At the HISS level, an O vacancy in the interfacial region of orthorhombic Hf0.5Zr0.5O2(100) on amorphous SiO2 (0.3 Å into the orthorhombic Hf0.5Zr0.5O2 from interface 2, at a site bonded to 1 Hf + 1 Si + 1 Zr) (remark: one site in one model; shallow levels aren't counted; the defect moves or rebonds away from this site; a charge that is stable in HSE06 wasn't tried in r2SCAN) shows a stable charge with the Fermi level at the VBM of orthorhombic Hf0.5Zr0.5O2 of 2 e and a stable charge with the Fermi level at the CBM of orthorhombic Hf0.5Zr0.5O2 of -2 e.
At the HISS level, an O vacancy in the interfacial region of orthorhombic Hf0.5Zr0.5O2(100) on amorphous Al2O3 (interface 1, depth 0.0 Å into a-Al2O3, CN(Al) = 2, CN(Hf) = 1, CN(Zr) = 1) (remark: one site in one model; shallow levels aren't counted; a lower structure may be missing) shows a stable charge with the Fermi level at the VBM of orthorhombic Hf0.5Zr0.5O2 of 2 e and a stable charge with the Fermi level at the CBM of orthorhombic Hf0.5Zr0.5O2 of -1 e.